Within rev-vdW-DF2, the band of the O-C stretch of CH2 bonded to C and O (mixed with the C-C stretch of CH3 bonded to C; the 3rd highest in wavenumber of 3 such; one mode per cell) at the reacting site after the step O-H* + Hf(OEt)4 → O-Hf(OEt)3* + EtOH on α-cristobalite SiO2(101) with 4.9 single silanols per nm² (1.6 nm² cell) (remark: not checked against measurements; the product may have lower forms) is found to have an infrared intensity (per cell, field normal to the surface) of 17 km/mol.